With DFT (r2SCAN), we obtain for BiZn<sub>2</sub>IrO<sub>8</sub> [Cmmm, No. 65] a bulk modulus of 152 GPa.
With DFT (r2SCAN), we obtain for Ti2TaGe6 [C222] a states at the Fermi level of 0.31 per eV per atom.
Calculations on La<sub>4</sub>Ni<sub>3</sub>Zn [Pmm2, No. 25] with DFT (r2SCAN) yield a bulk modulus of 50 GPa.
With r2SCAN+rVV10, we obtain for BTe [R-3m] a formation energy of 0.13 eV per atom.